DFT results

Formula  Symmetry  Functional  Mean radius of the first coordination shell around the iodine site [Å]
monoclinic CuIrI₆  C2/m  rev-vdW-DF2  2.655
C9H3I2NO2S  C2/c  r2SCAN+D3(BJ)  2.100
C6H4INO  P21  rVV10  2.122
monoclinic CI₃F₃Ge  C2/m  HSE06+D3  2.491
AuI3  P21/c  rev-vdW-DF2  2.681
C10H4I2N4S4  P21/c  rVV10  2.107
monoclinic C₈H₄I₂O₂  C2/c  r2SCAN+D3(BJ)  2.071
monoclinic AlI₂Br  C2/m  HSE06+D3  2.585